Task: estimate the RPBE on r2SCAN geometries result for gold interstitial in amorphous Ni50Ta50 (relaxed from the largest voids, mean over sites) (remark: not checked against measurements; a learned potential made the glass).
Answer: formation energy in the Au-rich limit (bulk Au reference) 0.47 eV

Task: estimate the r²SCAN result for an O atom (bonded to 2 In and 2 Zn; 2.70 Å from the defect) at an O vacancy holding one H (charge -1; as H on metal; the missing O was bonded to 2 In and 2 Zn; nearest metals Zn at 1.9 Å, In at 1.9 Å, Zn at 2.4 Å, In at 2.6 Å and Zn at 3.0 Å) in a-InZnO (In:Zn = 1:2) (remark: not checked against measurements; a learned potential made the glass; it may ionize in a larger cell; metals trap two of the electrons, and in HSE06 such forms are almost never as stable as charge +1; without the cell's charged background, about 0.2 eV higher per unit of positive charge; with the core hole its sign may differ).
Answer: initial-state O 1s core-level shift (CLS) from the mean O binding energy in the defect-free film 0.34 eV and O 1s binding energy shift without final-state effects, relative to the same atom in the absence of the defect 0.02 eV